monoclinic zirconium dioxide, hydrogen-fluorine pair (H_i–F_i), charge -1, spin 1/2, about C1 symmetry, nucleus: Zr with 7 O at 2.06 to 2.23 Å, 3.42 Å from the atom with the most spin by r2SCAN on HSE06 geometries (remark: hardly checked against measurements for such a metal; this charge is never the stable one; the orbital term is left out, and may be large; the isotropic part lacks core polarization; in a test radical the isotropic part was over 25% off the all-electron value) → Zr-91 spin-dipolar hyperfine constant A_dip (A∥ = A_iso + 2A_dip) 1.04 MHz